Simulation summary

| crystal | system | functional | remark | initial-state chemical shift of the Ga 1s binding energy from its mean in the defect-free film [eV] | initial-state chemical shift of the Ga 1s XPS binding energy from the same atom's defect-free value [eV] |
|---|---|---|---|---|---|
| amorphous InGaZnO4 | Ga atom (bonded to 4 O; 3.80 Å from the defect) at interstitial H (charge +1; as a hydroxyl; nearest metals Zn at 2.3 Å, Zn at 2.4 Å, Zn at 2.5 Å, In at 2.5 Å and In at 2.7 Å) | DFT-r2SCAN | not checked against measurements; a learned potential made the glass; without the cell's charged background, about 0.2 eV higher per unit of positive charge; with the core hole its sign may differ | 0.14 | 0.20 |
| am-Ga2O3 | Ga atom (bonded to 5 O; 2.84 Å from the defect) at interstitial H (charge -1; as a hydroxyl; nearest metals Ga at 2.4 Å, Ga at 2.4 Å, Ga at 2.5 Å, Ga at 2.8 Å and Ga at 3.2 Å) | DFT-r2SCAN | not checked against measurements; a learned potential made the glass; metals trap two of the electrons, and in HSE06 such forms are almost never as stable as charge +1; includes a lasting rearrangement of the glass; without the cell's charged background, about 0.2 eV higher per unit of positive charge; with the core hole its sign may differ | 0.52 | -0.01 |
| amorphous In-Ga oxide (In:Ga = 1:1) | Ga atom (bonded to 6 O; 2.48 Å from the defect) at interstitial H (charge -1; as a hydroxyl; nearest metals In at 2.4 Å, Ga at 2.5 Å, In at 2.5 Å, In at 2.7 Å and Ga at 3.0 Å) | DFT-r2SCAN | not checked against measurements; a learned potential made the glass; metals trap two of the electrons, and in HSE06 such forms are almost never as stable as charge +1; includes a lasting rearrangement of the glass; without the cell's charged background, about 0.2 eV higher per unit of positive charge; with the core hole its sign may differ | -0.32 | -0.10 |
| In-Ga-Zn oxide (amorphous, 1:3:2 metal atomic ratio) | Ga atom (bonded to 4 O; 3.64 Å from the defect) at interstitial H (charge +1; as a hydroxyl; nearest metals Ga at 2.5 Å, Zn at 2.6 Å, Zn at 2.6 Å, Zn at 2.7 Å and Zn at 2.7 Å) | DFT-r2SCAN | not checked against measurements; a learned potential made the glass; without the cell's charged background, about 0.2 eV higher per unit of positive charge; with the core hole its sign may differ | -0.01 | 0.03 |